TaRuPd2 [P4/mmm], Nb substituting for Ta, 1 in 8 by r²SCAN => density of states within about 0.4 eV of the Fermi level 0.635 states/eV per atom
trigonal Zr3Pt2PdZn3 [P31m], neutral N interstitial defect, supercell of 27 atoms by r²SCAN => density of states within about 0.4 eV of the Fermi level 0.552 states/eV per atom
monoclinic AgPd7 [C2/m] by GGA-PBEsol => density of states within about 0.4 eV of the Fermi level 1.530 states/eV per atom, energy of mixing from Ag and Pd in the P63/mmc structure -10.25 meV/atom
cubic TiPdZn2 [F-43m] by MS-B86bl => density of states within about 0.4 eV of the Fermi level 0.466 states/eV per atom